Calculated properties

| crystal | symmetry | system | theory | result | measured |
|---|---|---|---|---|---|
| Cd3ZnSeTe3 | Pmm2 | - | PET-OMAD-S (machine-learned potential) | lowest q = 0 optical phonon frequency ν_opt (minus sign if imaginary) 34.64 cm^-1; orientation-averaged phonon thermal conductivity at 300 K 4.701 W/(m·K); average lattice thermal conductivity of the isotopically pure crystal at 300 K 4.769 W/(m·K) | - |
| wurtzite AlAs | P63mc | at 3 GPa | PBEsol | lowest q = 0 optical phonon frequency ν_opt (minus sign if imaginary) 61.70 cm^-1; orientation-averaged phonon thermal conductivity at 300 K 54.84 W/(m·K); phonon thermal conductivity κph in the plane normal to c at 300 K 53.70 W/(m·K); lattice thermal conductivity in the c direction at 300 K 57.14 W/(m·K); average lattice thermal conductivity of the isotopically pure crystal at 300 K 54.84 W/(m·K) | AlAs (F-43m) at ambient pressure: thermal conductivity 0.91 W/(cm K); AlAs (zincblende, F-43m) at ambient pressure: thermal conductivity 91 W/(m K) (298 K) |
| Li2CrOF5 | Cm | - | r2SCAN | lowest q = 0 optical phonon frequency ν_opt (minus sign if imaginary) 107.4 cm^-1 | - |
| WSeTe | Pm | - | rVV10 | lowest q = 0 optical phonon frequency ν_opt (minus sign if imaginary) 78.84 cm^-1 | - |
| hcp iridium | P6_3/mmc | biaxially strained by +3.6% in the (11-20) plane, cell otherwise fixed | PBEsol | lowest q = 0 optical phonon frequency ν_opt (minus sign if imaginary) 104.0 cm^-1 | - |
| Sr3SiO | Imma | - | r2SCAN | lowest q = 0 optical phonon frequency ν_opt (minus sign if imaginary) 11.42 cm^-1 | - |
| V5Al | Cmmm | pressure: 20 GPa | HISS | lowest q = 0 optical phonon frequency ν_opt (minus sign if imaginary) 175.2 cm^-1 | - |
| Hf2NbSi | P4/mmm | - | PBEsol | lowest q = 0 optical phonon frequency ν_opt (minus sign if imaginary) 102.3 cm^-1; phonon-limited in-plane resistivity ρab at 300 K 24.75 micro-ohm cm; phonon-limited electrical resistivity ρc at 300 K 48.22 micro-ohm cm; λ 0.543; electron mean free path (EMFP) at 300 K 4.464 nm | - |
| Cu2SiSTeSe | P21 | - | PET-MAD-S 1.6 (machine-learned potential) | lowest q = 0 optical phonon frequency ν_opt (minus sign if imaginary) 48.42 cm^-1 | - |
| NbPd | Pmma | - | MACE-MPA-0 (machine-learned potential) | lowest q = 0 optical phonon frequency ν_opt (minus sign if imaginary) 46.48 cm^-1 | - |
| barium fluorotitanate | Cmme | fixed BaZrF6 cell | PBEsol | lowest q = 0 optical phonon frequency ν_opt (minus sign if imaginary) -172.0 cm^-1 | - |
| ScHfTaO6 | P4_2nm | under uniaxial strain of +3% in the [100] direction | PBEsol | lowest q = 0 optical phonon frequency ν_opt (minus sign if imaginary) 59.72 cm^-1; orientationally averaged electronic relative permittivity εr,∞ 5.135; zero-frequency electronic refractive index (directional average) 2.266 | - |